DFT results

formula, system, theory, remark, result
HexSH adsorbed on α-cristobalite SiO2(101) with 4.9 single silanols per nm², "coverage 0.61 per nm², intact", r2SCAN+rVV10, -, "Q_Bader(adsorbate), net 0.06 e; adsorption-induced change in vacuum level, ΔE_vac -0.06 eV"
PO adsorbed on Si-terminated CoSi2(111), -, rev-vdW-DF2, -, "adsorbate net charge from Bader charge analysis -1.02 e; adsorbate-induced work function change, one adsorbate per 1.12 nm² 0.11 eV; ω_max of the adsorbate (harmonic) 678 cm^-1"
CH3C(C)C(CH3)CO_ads on ruthenium (10-15), -, rev-vdW-DF2, -, "adsorbate net charge from Bader charge analysis -1.18 e; adsorbate-induced work function change, one adsorbate per 1.35 nm² -0.45 eV; ω_max of the adsorbate (harmonic) 3032 cm^-1"
AlH(CH3) adsorbed on Al-terminated γ-TiAl(110), -, rev-vdW-DF2, -, "adsorbate net charge from Bader charge analysis -0.60 e; adsorbate-induced work function change, one adsorbate per 1.37 nm² 0.02 eV; ω_max of the adsorbate (harmonic) 3009 cm^-1"
"TiI4 on the Si(100)-(2×1):H surface, one H on every dimer atom", "coverage 0.85 per nm², intact", r2SCAN+rVV10, -, "Q_Bader(adsorbate), net 0.02 e; adsorption-induced change in vacuum level, ΔE_vac 0.00 eV"
SiH3SiH adsorbed on Sc/Si-terminated ScSi(010) (axes c < a < b), -, rev-vdW-DF2, -, "adsorbate net charge from Bader charge analysis -1.34 e; adsorbate-induced work function change, one adsorbate per 1.16 nm² 0.85 eV; ω_max of the adsorbate (harmonic) 2124 cm^-1"
"Ti(NMe2)4 adsorbed on Si0.5Ge0.5(100)-(2×1), with one H on each dimer atom", "coverage 0.82 per nm², intact", r2SCAN+rVV10, one random arrangement of the alloy, "Q_Bader(adsorbate), net 0.00 e; adsorption-induced change in vacuum level, ΔE_vac -0.23 eV"
"MgCp2 adsorbed on AlN(0001), with NH2 on three in four of the top Al atoms and NH3 on the rest", "coverage 1.00 per nm², intact", r2SCAN+rVV10, the slab has an unscreened polarization field, "Q_Bader(adsorbate), net -0.01 e; adsorption-induced change in vacuum level, ΔE_vac 0.29 eV"
H2S on an otherwise clean Re(0001) surface, "coverage 0.95 per nm², intact", r2SCAN+rVV10, "at best metastable, as a reacted form is lower in r2SCAN+rVV10", "Q_Bader(adsorbate), net -0.14 e; change in work function on adsorption (ΔΦ) -0.75 eV"
Al_ad on Cu(111), -, rev-vdW-DF2, -, "adsorbate net charge from Bader charge analysis 0.80 e; adsorbate-induced work function change, one adsorbate per 0.9 nm² -0.36 eV; ω_max of the adsorbate (harmonic) 240 cm^-1"
HfCp2Me2 adsorbed on bare W(110), "coverage 0.88 per nm², intact", r2SCAN+rVV10, "partly dissociated, with a bond stretched by over 18%; at best metastable, as a reacted form is lower in r2SCAN+rVV10", "Q_Bader(adsorbate), net -1.54 e; change in work function on adsorption (ΔΦ) -1.57 eV"
SiH4 on clean β-Mo2N(001), "coverage 0.69 per nm², intact", r2SCAN+rVV10, "the surface is metastable, as it has a lower form; at best metastable, as a reacted form is lower in r2SCAN+rVV10", "Q_Bader(adsorbate), net 0.22 e; change in work function on adsorption (ΔΦ) -0.06 eV"